Computed values

With r²SCAN+rVV10, we obtain for a single W adatom on the Cu(100) surface whose outermost layer is one-quarter Pd (remark: functionals disagree on its spin; the added element's arrangement is assumed) a distance to the nearest Cu atom (at the easiest hop's saddle) of 2.40 Å, a height above the clean surface's outermost atom (at the easiest hop's saddle) of 1.89 Å, a Bader charge (at the easiest hop's saddle) of 0.35 e and a magnitude of its Hirshfeld spin moment (at the easiest hop's saddle) of 3.79 μB.